DFT results

gallium bismide, thin (110)-oriented layer, approximately 13 Å thick, with Sb on the outermost Bi sites | GGA-PBEsol | mean nearest-neighbour distance: 2.699 angstrom | z_max − z_min of the atomic positions: 11.56 angstrom | dNN between a substituted site and the rest of the film: 2.663 angstrom